According to r2SCAN, ScSe2Tl in R-3m has a computed minimum direct band gap of 1.427 eV.
According to PET-OMat-S (machine-learned potential), RhCuAl2 in P4/mmm has a bulk modulus B of 147 GPa.